MgPd2PtAl2 (Pmc21) / r2SCAN / shear modulus: 43 GPa / Young's modulus (Y): 119 GPa
LiSc2O3 (C2/m) / r2SCAN / shear modulus: 100 GPa / Young's modulus (Y): 245 GPa
Sc3SnN (Pm-3m) / PBEsol / shear modulus: 84 GPa / Young's modulus (Y): 204 GPa
NbO(PO4) (niobium oxyphosphate) (Cc) / r2SCAN / shear modulus: 47 GPa / Young's modulus (Y): 113 GPa
MgAlTi6N8 (Fm-3m) / PBEsol / shear modulus: 205 GPa / Young's modulus (Y): 495 GPa
LiRaN (P213) / r2SCAN+rVV10 / shear modulus: 23 GPa / Young's modulus (Y): 58 GPa
Cs2CdGeTe4 (C2/c) / r2SCAN+rVV10 / shear modulus: 5 GPa / Young's modulus (Y): 14 GPa
NbBe2C2 (P-3m1) / r2SCAN / shear modulus: 231 GPa / Young's modulus (Y): 531 GPa